First-principles data

triclinic MgHgSe<sub>2</sub> in P1, no. 1 was studied in r²SCAN, where its theoretical widest DOS gap near the Fermi level E<sub>F</sub> equals 1.326 eV and its theoretical ε(lowest unoccupied) − ε(highest occupied) equals 1.326 eV.
triclinic SnGe<sub>2</sub>SiSeS<sub>7</sub> in P1, no. 1 was studied in HSE06, where its polycrystalline shear modulus in the Voigt-Reuss-Hill approximation equals 13.97 GPa, its Hill-averaged Young's modulus equals 34.11 GPa, its ΔH<sub>mix</sub> relative to SnGe<sub>2</sub>SiSe<sub>8</sub> (P2) and SnGe<sub>2</sub>SiS<sub>8</sub> (P2) equals 6.590 meV/atom, its Voigt-Reuss-Hill Poisson ratio ν<sub>VRH</sub> equals 0.221, its polycrystalline longitudinal sound velocity equals 3.500 km s⁻¹ and its polycrystalline transverse sound velocity equals 2.095 km s⁻¹.
The Cd<sub>Ga</sub> defect in trigonal BaCaZn<sub>2</sub>Ga<sub>2</sub> in P-3m1, no. 164 (1 in 8) was studied in r²SCAN, where its substitution energy E<sub>sub</sub> equals 0.45 eV.
Within r²SCAN, the neutral V<sub>Bi</sub> defect (site 2 of 2) in monoclinic Sc<sub>4</sub>AsSbBi<sub>2</sub> in P2/m, no. 10 (32-atom cell, from the pure elements) is found to have a formation energy E<sub>f</sub> of 2.64 eV.
Within r²SCAN, the B<sub>C</sub> defect (next to 1 Si, 2 Ti and 1 W) in monoclinic WTi<sub>2</sub>SiC<sub>4</sub> in Pm, no. 6 (1 in 16) is found to have a near-Fermi-level density of states (DOS, window half-width ≈ 0.4 eV) of 0.308 states/eV per atom.
A 2D slab of tetragonal Pd<sub>5</sub>SnSe<sub>2</sub> in I4/mmm, no. 139 (1 layer) was studied in MACE-MPA-0 (machine-learned potential) (remark: doubtful: it includes the strain energy of another functional's geometry), where its heat of formation equals -0.38 eV per atom.
Within optB86b-vdW, a 2D slab of tetragonal FeCuO in P4/nmm, no. 129 (2 layers) (remark: not the ground state) is found to have a workfunction of 4.82 eV.
Within r2SCAN+SOC, the Si<sub>C</sub> defect in hexagonal Hf<sub>4</sub>GeC<sub>2</sub>P in P-6m2, no. 187 (1 in 8) is found to have a near-Fermi-level density of states (DOS, window half-width ≈ 0.4 eV) of 0.314 states/eV per atom.